Simulation summary

At the r2SCAN molecular dynamics level, the recoil ejection of Si(OH)2 from the surface of non-crystalline SiO₂ with OH, rearranged, then with added HF at an areal density of 0.7 nm⁻² (kick along the outward normal to the group Si(OH)2 as a whole, which has 2 Si-O bonds to the surface and whose Si lies 2.52 Å below the highest atom, 1.45 nm² cell at 0 K, one trajectory after a recoil of 16.64 eV, the departing fragment being the kicked atoms with any ligands that hung on them, less any that have broken away) (remark: a learned potential made the glass) shows a restoring force on the departing fragment at 7.54 fs of 6.17 eV/Å, a restoring force on the departing fragment at 15.09 fs of 6.76 eV/Å, a restoring force on the departing fragment at 24.29 fs of 6.05 eV/Å, a restoring force on the departing fragment at 36.28 fs of 3.10 eV/Å, a restoring force on the departing fragment at 48.28 fs of 2.35 eV/Å and a restoring force on the departing fragment at 63.28 fs of 3.32 eV/Å.

At the r2SCAN molecular dynamics level, the recoil ejection of HfF from the surface of hydroxylated monoclinic HfO2(-111), with 2.3 terminal OH and 2.3 bridging OH per nm², then modified (OH replaced by F: 3.1 per nm²) (kick along the outward normal to the group HfF as a whole, which has 5 Hf-O and 1 Hf-F bonds to the surface and whose Hf lies 1.85 Å below the highest atom, 1.31 nm² cell at 0 K, one trajectory after a recoil of 22.6 eV, the departing fragment being the kicked atoms with any ligands that hung on them, less any that have broken away) (remark: may be off, as the trajectory didn't conserve energy well) shows a restoring force on the departing fragment at 11.8 fs of 4.86 eV/Å, a restoring force on the departing fragment at 22.3 fs of 6.18 eV/Å, a restoring force on the departing fragment at 35.8 fs of 7.08 eV/Å, a restoring force on the departing fragment at 49.3 fs of 8.02 eV/Å, a restoring force on the departing fragment at 65.8 fs of 7.07 eV/Å and a restoring force on the departing fragment at 86.8 fs of 4.36 eV/Å.